DFT results

| Crystal | Case | Theory | Remark | Bulk-to-segregation-site energy difference for the solute, substitutional in bulk NiAl as reference (negative = exothermic segregation) [eV] |
|---|---|---|---|---|
| Ti→Ni substitution (Ti in place of Ni) at the Σ3 (112)[1-10] symmetric tilt GB in CsCl-structure NiAl | one Ni atom replaced by solute per 0.80 nm² of GB, 1.3 Å from the boundary plane | r²SCAN | not checked against measurements | -0.55 |